{"compound": "CH3CH2I* → CH2CH2I* + H* on Ru(0001) already carrying 2.9 × 10¹⁴ PF3/cm²", "system": "1.02 nm² of surface per periodic cell", "method": "harmonic transition-state theory on r2SCAN+rVV10//rev-vdW-DF2", "remark": "the same calculation in rev-vdW-DF2 missed its lab check on clean surfaces' barriers; an adsorbed state may be short-lived", "log10 of the site-normalized backward rate constant in s⁻¹ at unit coverages, 300 °C": 3.6}
{"compound": "the reaction SiH3CH3* → SiH2CH3* + H* on Si-terminated tetragonal WSi2(112) precovered with 18.5 W per nm²", "system": "1.24 nm² cell", "method": "harmonic transition-state theory on RPBE//rev-vdW-DF2", "remark": "an adsorbed state may be short-lived; the barrier may be far too high, as the path may not begin at the reactant's lowest pose; the layer is metastable; the barrier may be far too high, as the top wasn't joined to the reactant; no saddle, as the path falls straight to the products", "log10 of the site-normalized backward rate constant in s⁻¹ at unit coverages, 300 °C": -1.8}